First-principles data

With r2SCAN meta-GGA, we obtain for RuCoNiAl3 in P4mm (+1% equibiaxial strain in (001)) a phonon contribution to the basal-plane electrical resistivity at 300 K of 8.953 uOhm cm, a c-axis electron-phonon resistivity at 300 K of 9.603 uOhm cm, an EPC constant λ of 0.147 and an electron MFP at 300 K of 23.34 nm.